DFT results

Sr3Ga2SnSi in Imm2 by HSE => theoretical bandgap 0.00 eV